Formula; Space group; Case; Theory; Remark; Result
Mg4Pt2GaPb; P-6m2; on the lattice of Mg4Pt2GaGe; mBEEF; -; "reflectance at 589 nm 52.97 %; 589 nm refractive index 3.269; optical constant k at λ = 589 nm 3.095; 193 nm refractive index 1.346; optical constant k at λ = 193 nm 1.720"
ScCuTe2; R-3m; -; HISS; -; theoretical band-gap energy 1.15 eV
NbRu2Zn; Fm-3m; -; DFT-PBEsol; -; "electronic DOS in a window of about ±0.2 eV centered on the Fermi energy 0.876 states/eV per atom; Fermi velocity averaged over the Fermi surface 3.540 10⁵ m/s; G_H 88.97 GPa; Hill-averaged Young's modulus 237.8 GPa; C11 322.7 GPa; C12 201.6 GPa"
Fr2NaLiS2; P-4m2; -; DFT-HSE06; -; formation enthalpy -1.12 eV per atom
Ti3TaC2N2; R-3m; -; DFT-r2SCAN; -; electronic DOS in a window of about ±0.2 eV centered on the Fermi energy 0.351 states/eV per atom
Hf3Ta2WN6; P3m1; -3% [11-20] uniaxial strain; DFT (LDA); -; theoretical band-gap energy 0.00 eV
Ge5S2Se4Te4; P3m1; -; rev-vdW-DF2; -; atomic volume 23.9 Å3/atom
SrGeP2O8; C2/m; -; DFT-HSE06; -; electron effective mass 0.60 m_0
Ag2TiCl6; R-3; -; GW (G₀W₀@r2SCAN); -; theoretical band-gap energy 3.06 eV
SnPtS4; P-4m2; +1% [001] uniaxial strain; DFT-HSE06; -; "theoretical lowest direct bandgap 2.497 eV; elastic strain energy 0.705 meV per atom; σ (uniaxial, tension positive) 0.655 GPa"
RuRhCo2Al4; I4/mmm; -; SevenNet-l3i5 (machine-learned potential); -; "C44 91.69 GPa; Poisson's ratio ν_H in the Hill approximation 0.322; polycrystalline longitudinal sound velocity 6.639 km s⁻¹; transverse wave speed c_T in a polycrystalline solid 3.405 km s⁻¹; θ_D^el 487.4 K"
H4Hg2P2BrCl; Pmm2; -; HSE06+BSE; -; refractive index n at 589 nm with electron-hole interaction 2.364
KCrO2; C2/m; -; DFT-r2SCAN; -; maximum local spin moment 2.830 μ_B
MoCo5; Cmmm; -; MACE-MPA-0 (machine-learned potential); without LO-TO splitting; top zone-centre optical mode 216 cm⁻¹
1T-Gd2CCl2; P-3m1; -; DFT (LDA); -; maximum local spin moment 6.934 μ_B
ZrTaSe2Te2; P-3m1; at 1 GPa; optB86b-vdW; -; electronic DOS in a window of about ±0.2 eV centered on the Fermi energy 0.487 states/eV per atom